Simulation summary

Cu18Ga in R-3 by r²SCAN => width of hyperbolic range 0.00 eV, mean interband ε2 from 800 to 2500 nm 11